Computed values

According to PBEsol on r²SCAN+rVV10 geometries, a shorted FeCAP made of (001)-oriented Pca21 Hf$_{0.5}$Zr$_{0.5}$O$_2$ and (100)-oriented, oxygen-terminated RuO$_2$ electrodes (8 cation planes thick, ordered alloy, rutile RuO2 strained to fit the film, abrupt single-domain model, polarization counted from cubic fluorite, with 1/2 O added for each outermost cation at its top interface, polarized away from the top interface) (remark: not checked against measurements; the film became distorted at an interface; the reference film became distorted at an interface; includes any change in the interface's reconstruction) has an energy relative to the stoichiometric interface (O$_2$ reference at 0 K, uncorrected) of 0.53 eV per O added.